Computed values

With r²SCAN+rVV10, we obtain for Sb replacing Mo (SbMo) in MoNbS2Se2 (space group P-6m2) (site fraction 1/4) (remark: doubtful: the cells may differ in a second way, such as a distortion that only some of them made, so their differences needn't come from the stated change) a substitution energy of 4.49 eV. With MACE-MPA-0 (machine-learned potential), we obtain for Y substituting for In in InGaAl2N4 (space group P3m1) (1 in 4) a substitution energy of -2.54 eV. Calculations on Hf replacing Ti (HfTi) in ordered BaZr0.5Ti0.5O3 (space group Fm-3m) (site fraction 1/4) with MACE-MPA-0+D3(BJ) (machine-learned potential) yield a substitution energy of -1.35 eV. With GGA-PBE, we obtain for Cu replacing Ni (CuNi) in AlNi (space group P4/mmm) (-1% (001) epitaxial strain, dopant fraction 1/16) a substitution energy of 0.81 eV.